{"compound": "rhombohedral Cl3Ge", "space_group": "R-3", "system": "P = 4 GPa", "method": "r²SCAN+D3(BJ)", "average volume per atom [A^3/atom]": 23.9}
{"compound": "orthorhombic AlHf2", "space_group": "Cmcm", "method": "PBEsol", "softest optical mode frequency at q = 0 (negative if unstable) [cm-1]": 67.54}
{"compound": "rhombohedral CuPdSrZn", "space_group": "R3m", "method": "TASK", "electronic density of states near the Fermi level (within about 0.2 eV) [states/eV per atom]": 0.320, "mean carrier speed at the Fermi energy [10⁵ m/s]": 7.676}
{"compound": "triclinic C8H16N2O8S2", "space_group": "P-1", "system": "uniaxially strained by -1% along [001]", "method": "HSE06+D3", "calculated smallest direct gap [eV]": 4.817}
{"compound": "rhombohedral Ge2NiPtTi2", "space_group": "R3m", "method": "r2SCAN", "enthalpy of formation [eV atom⁻¹]": -0.85}
{"compound": "cubic O3SnSr", "method": "SG4", "remark": "doubtful", "harmonic mean of the directional hole effective masses [m₀]": 0.987}
{"compound": "orthorhombic AlCeNiSn3", "space_group": "Cmcm", "method": "optB88-vdW+SOC", "electronic density of states near the Fermi level (within about 0.4 eV) [states/eV per atom]": 1.309}
{"compound": "trigonal Ca2H2O3", "space_group": "P-3m1", "system": "uniaxially strained by -1.6% along [11-20]", "method": "rev-vdW-DF2", "average volume per atom [A^3/atom]": 11.9}
{"compound": "trigonal CoFeMn2Ni2", "space_group": "P3m1", "system": "shear strain of +3% between the [11-20] and [1-100] directions", "method": "SevenNet-l3i5 (machine-learned potential)", "energy difference ΔE with respect to the unstrained lattice [meV per atom]": 3.380, "shear component of the stress tensor [GPa]": 3.122}
{"compound": "monoclinic Au6Sn5", "space_group": "C2/c", "method": "r2SCAN", "electronic density of states near the Fermi level (within about 0.4 eV) [states/eV per atom]": 0.353}
{"compound": "SnSb3", "space_group": "R-3m", "system": "+1% uniaxial strain along [11-20]", "method": "LDA", "electronic density of states near the Fermi level (within about 0.2 eV) [states/eV per atom]": 0.314}
{"compound": "rhombohedral BaGa2GeO6", "space_group": "R3", "system": "67% unlike-species pairs, R3 ordering", "method": "WC", "remark": "doubtful: it includes the strain energy of another functional's geometry", "total energy with respect to the R-3 configuration with 67% unlike-atom pairs [meV per atom]": 2.505}
{"compound": "hexagonal B3Ru2", "space_group": "P6_3/mmc", "system": "shear strain of +3.38% between the [11-20] and [0001] directions", "method": "WC", "calculated band gap E_g [eV]": 0.00}
{"compound": "orthorhombic Co3NiSi8", "space_group": "Cmmm", "system": "(001)-plane biaxial strain: -2.4%", "method": "r2SCAN", "average volume per atom [A^3/atom]": 12.2}
{"compound": "Co2MnGa", "space_group": "P4/mmm", "system": "started as P4/mmm (form 1)", "method": "SevenNet-l3i5 (machine-learned potential)", "remark": "doubtful: it relaxed to a cell whose proportions differ from the given one's by over 8%", "bulk modulus K [GPa]": 179}
{"compound": "Cd3SbI3", "space_group": "Pm", "method": "BLYP", "calculated band gap E_g [eV]": 0.54}